First-principles data

ωB97M-V/C-PCM//B3LYP-D4 gives the aqueous cleavage of the Si-H bond of Si(OSiH3)3-H (a cluster model of silicon's native oxide) by F⁻ (plus 3 explicit H2O, etchant conc. 1 M, proceeding associatively) (remark: this method missed its lab check) a G(reactant complex) − G(separated reactants) at 25 °C of 50.3 kJ/mol, a Gibbs free energy of the intermediate (adduct) relative to the separated reactants at 25 °C of 22.7 kJ/mol, a Gibbs energy of the second transition state relative to the separated reactants (Si-O forms, Si-H breaks and 2 H transfers, 25 °C) of 77.6 kJ/mol and a ΔG of the product complex vs. separated reactants (25 °C) of -67.6 kJ/mol.
ωB97M-V/SMD//B3LYP-D4 gives the aqueous cleavage of the As-O bond of As(OH)2-OAs(OH)2 (a cluster model of the native oxide of a III-V compound of As) by HF2⁻ (adduct-free direct pathway, 1 M etchant, 3 added explicit waters) (remark: this method missed its lab check) a G(reactant complex) − G(separated reactants) at 25 °C of 3.8 kJ/mol, a relative free energy of the TS (As-F formation, As-O cleavage and H transfer, separated reactants = 0, 25 °C) of 58.8 kJ/mol and a ΔG of the product complex vs. separated reactants (25 °C) of 5.8 kJ/mol.
DLPNO-CCSD(T)/CBS//B3LYP-D4 plus ωB97M-V/SMD solvation gives HF₂⁻-induced Si–O bond scission in Si(CH₃)₃–OH (low-k OSG cluster model) in aqueous solution (adduct-free direct pathway, 1 M etchant, 3 added explicit waters) (remark: this method missed its lab check) a G(reactant complex) − G(separated reactants) at 25 °C of 22.1 kJ/mol, a relative free energy of the TS (Si-F formation, Si-O cleavage and H transfer, separated reactants = 0, 25 °C) of 82.8 kJ/mol and a ΔG of the product complex vs. separated reactants (25 °C) of 18.5 kJ/mol.
r2SCAN-D4/SMD//B3LYP-D4 gives the aqueous cleavage of the In-O bond of In(OH)2(H2O)-OSn(OH)3 (a cluster model of an oxide of In, Ga, Zn or Sn, such as IGZO or ITO) by oxalic acid (1 M etchant, 3 more waters treated explicitly, bond from the metal to the incoming group forms first) (remark: this method missed its lab check; includes the metal's uptake of water; the metal may hold too few waters; forms with a further bridge, which can be much lower, were left out) a G(reactant complex) − G(separated reactants) at 25 °C of -18.3 kJ/mol, a ΔG‡(TS1) vs. separated reactants (In–O formation, 25 °C) of 23.6 kJ/mol, a ΔG of the first intermediate (bond unbroken, new non-aqua ligand on the metal) vs. separated reactants at 25 °C of -66.2 kJ/mol, a ΔG of the second intermediate vs. separated reactants (bond intact, new ligand other than H2O on the metal, 25 °C) of -89.9 kJ/mol, a free energy at 25 °C of the third activated complex (cleavage of the In-O bond) with the separated reactants taken as zero of -31.7 kJ/mol and a ΔG of the product complex vs. separated reactants (25 °C) of -38.9 kJ/mol.
ωB97M-V/C-PCM//B3LYP-D4 gives P–F bond rupture in [PH(O)₂-F]⁻ on reaction with OH⁻ under aqueous conditions (adduct-free direct pathway, 1 M etchant, 3 added explicit waters) (remark: this method missed its lab check; continuum solvation is poor at so high a charge) a G(reactant complex) − G(separated reactants) at 25 °C of 28.3 kJ/mol, an activation free energy with respect to the isolated reactants at 25 °C (P–O formation with P–F scission) of 87.4 kJ/mol and a ΔG of the product complex vs. separated reactants (25 °C) of -41.5 kJ/mol.
ωB97M-V/C-PCM//B3LYP-D4 gives the aqueous reaction Si(OSiH₃)₂(NH₂)-OSiH₃ + H₃O⁺ (acid hydrolysis of the Si-O bond, silicon oxynitride cluster model) (plus 3 explicit H2O, etchant conc. 1 M, proceeding associatively) (remark: this method missed its lab check) a G(reactant complex) − G(separated reactants) at 25 °C of 4.1 kJ/mol, a ΔG‡(TS1) vs. separated reactants (Si–O formation, 25 °C) of 7.2 kJ/mol, a free-energy difference at 25 °C (first intermediate, an adduct, minus separated reactants) of 0.0 kJ/mol, a free energy of the hydrogen-transfer transition state TS2 with respect to the isolated reactants at 25 °C of 13.9 kJ/mol, a Gibbs free energy of the second intermediate (adduct) relative to the separated reactants at 25 °C of 18.2 kJ/mol and an Int3 adduct free energy vs. free reactants (25 °C) of 17.0 kJ/mol.
r2SCAN-D4/SMD//B3LYP-D4 predicts that Si–Br cleavage of SiH₃-Br by F⁻ (in water) (plus 3 explicit H2O, etchant conc. 1 M, proceeding associatively) (remark: this method missed its lab check) has a G(reactant complex) − G(separated reactants) at 25 °C of 29.5 kJ/mol, a Gibbs free energy of the intermediate (adduct) relative to the separated reactants at 25 °C of -33.6 kJ/mol and a ΔG of the product complex vs. separated reactants (25 °C) of -52.0 kJ/mol.
ωB97M-V/C-PCM//B3LYP-D4 predicts that the aqueous oxidation of the Ge-Ge bond of GeF3-GeH3 (a cluster model of germanium) by HO2⁻ (3 further explicit waters, etchant at 1 mol/L, multistep oxidation) (remark: this method missed its lab check) has a G(reactant complex) − G(separated reactants) at 25 °C of 48.3 kJ/mol, a free-energy difference at 25 °C (first intermediate, an adduct, minus separated reactants) of -62.3 kJ/mol, a Gibbs free energy of the second intermediate (adduct) relative to the separated reactants at 25 °C of -53.1 kJ/mol, a ΔG of TS3 vs. separated reactants (Ge-O bond breaking, 2 H transfers, 25 °C) of -13.9 kJ/mol, an Int3 adduct free energy vs. free reactants (25 °C) of -78.4 kJ/mol and a ΔG(separated reactants → adduct Int4) at 25 °C of 1.3 kJ/mol.
ωB97M-V/SMD//B3LYP-D4 predicts that Si-O bond breaking by H₃PO₄ in the water-solvated Si(CH₃)(OH)₂-OSiH₃ cluster model of a low-permittivity organosilicate (plus 3 explicit H2O, etchant conc. 1 M, proceeding associatively) (remark: this method missed its lab check) has a G(reactant complex) − G(separated reactants) at 25 °C of 23.6 kJ/mol, a ΔG‡(TS1) vs. separated reactants (Si–O formation, 25 °C) of 75.7 kJ/mol, a Gibbs free energy of the intermediate (adduct) relative to the separated reactants at 25 °C of 71.7 kJ/mol, a G_rel of transition state 2 (H transfer and Si–O bond rupture, 25 °C, zero at the isolated reactants) of 85.2 kJ/mol and a ΔG of the product complex vs. separated reactants (25 °C) of 23.9 kJ/mol.
r2SCAN-D4/SMD//B3LYP-D4 predicts that the aqueous cleavage of the Sc-N bond of Sc(OH)2(H2O)-NHSc(OH)2(H2O) (a cluster model of ScN) by H2O2 (keeping its O-O bond) (3 further explicit waters, etchant at 1 mol/L, a path on which the metal first binds the new group) (remark: this method missed its lab check; includes the metal's uptake of water; the metal may hold too few waters; forms with a further bridge, which can be much lower, were left out) has a G(reactant complex) − G(separated reactants) at 25 °C of -54.0 kJ/mol, a ΔG‡(TS1) vs. separated reactants (Sc–O formation, 25 °C) of -48.8 kJ/mol, a ΔG of the first intermediate (bond unbroken, new non-aqua ligand on the metal) vs. separated reactants at 25 °C of -68.3 kJ/mol, a free energy of the hydrogen-transfer transition state TS2 with respect to the isolated reactants at 25 °C of -69.2 kJ/mol, a ΔG of the second intermediate vs. separated reactants (bond intact, new ligand other than H2O on the metal, 25 °C) of -82.4 kJ/mol and a ΔG‡ for Sc-N cleavage with H transfer via TS3 measured from the separated reactants at 25 °C of -28.8 kJ/mol.
LC-ωPBE-D3(BJ)/SMD//B3LYP-D4 predicts that Si-N bond breaking by HF(aq) together with H₃O⁺(aq) in a cluster model of polysilazane or H-rich silicon nitride (SiH₂(NH₂)-NHSiH₃) (3 more waters included explicitly, 1 mol dm⁻³ etchant with its components already associated, proceeds associatively) (remark: this method missed its lab check) has a G(reactant complex) − G(separated reactants) at 25 °C of -25.8 kJ/mol, a free-energy difference at 25 °C (first intermediate, an adduct, minus separated reactants) of -29.6 kJ/mol, a relative Gibbs energy of TS2 (4 H transfers, 25 °C, separated reactants = 0) of -17.8 kJ/mol, a Gibbs free energy of the second intermediate (adduct) relative to the separated reactants at 25 °C of -60.9 kJ/mol, a relative Gibbs energy of TS3 at 25 °C (Si-F bond formation and H transfer, separated reactants = 0) of -38.2 kJ/mol and an Int3 adduct free energy vs. free reactants (25 °C) of -74.4 kJ/mol.
ωB97M-V/C-PCM//B3LYP-D4 predicts that Si–O bond cleavage in Si(OH)₃-OSiH₃ (a cluster model of SiO₂) by HF in aqueous solution (plus 2 explicit H2O, etchant conc. 1 M, proceeding associatively) (remark: this method missed its lab check) has a G(reactant complex) − G(separated reactants) at 25 °C of 23.6 kJ/mol, a Gibbs energy change at 25 °C on going from the separated reactants to transition state 1 (Si-F formation accompanied by 2 H transfers) of 72.8 kJ/mol, a free-energy difference at 25 °C (first intermediate, an adduct, minus separated reactants) of 61.1 kJ/mol, a Gibbs free energy of the second intermediate (adduct) relative to the separated reactants at 25 °C of 41.7 kJ/mol and a ΔG of the product complex vs. separated reactants (25 °C) of 17.9 kJ/mol.
ωB97M-V/SMD//B3LYP-D4 predicts that the aqueous cleavage of the Si-Si bond of SiH(SiH3)2-SiH3 (a cluster model of silicon) by H3PO4 (3 further explicit waters, etchant at 1 mol/L, direct path with no adduct) (remark: this method missed its lab check) has a G(reactant complex) − G(separated reactants) at 25 °C of 30.9 kJ/mol, a transition-state free energy relative to infinitely separated reactants at 25 °C (Si–O bond forms as Si–Si bond breaks, with 2 H transfers) of 146.4 kJ/mol and a ΔG of the product complex vs. separated reactants (25 °C) of -35.2 kJ/mol.
PBE0-D3(BJ)/SMD//B3LYP-D4 predicts that the aqueous oxidation of the Si-H bond of SiH(SiH3)2-H (a cluster model of silicon) by Br2 (3 further explicit waters, etchant at 1 mol/L, one-step oxidation) (remark: this method missed its lab check) has a G(reactant complex) − G(separated reactants) at 25 °C of 25.0 kJ/mol and a ΔG of the product complex vs. separated reactants (25 °C) of -222.6 kJ/mol.
ωB97M-V/C-PCM//B3LYP-D4 gives the aqueous cleavage of the Ga-N bond of GaCl2(H2O)-NH2 (a cluster model of GaN) by OH⁻ (3 further explicit waters, etchant at 1 mol/L, hydrolysis) (remark: this method missed its lab check; includes the metal's uptake of water; the metal may hold too few waters) a G(reactant complex) − G(separated reactants) at 25 °C of -46.9 kJ/mol, a ΔG‡ (Ga–N cleavage, 25 °C, vs. separated reactants) of -20.4 kJ/mol and a ΔG of the product complex vs. separated reactants (25 °C) of -36.6 kJ/mol.
PBE0-D3(BJ)/SMD//B3LYP-D4 predicts that the aqueous cleavage of the Si-Cl bond of Si(OSiH3)(OH)2-Cl (a cluster model of SiO2 with leftover Cl) by acid hydrolysis with H3O⁺ (plus 3 explicit H2O, etchant conc. 1 M, proceeding associatively) (remark: this method missed its lab check; probably too high, as the hydronium must stay beside the bond) has a G(reactant complex) − G(separated reactants) at 25 °C of 26.1 kJ/mol, a ΔG‡(TS1) vs. separated reactants (Si–O formation, 25 °C) of 61.8 kJ/mol, a Gibbs free energy of the intermediate (adduct) relative to the separated reactants at 25 °C of 60.3 kJ/mol, a G_rel of transition state 2 (H transfer and Si–Cl bond rupture, 25 °C, zero at the isolated reactants) of 58.7 kJ/mol and a ΔG of the product complex vs. separated reactants (25 °C) of 24.9 kJ/mol.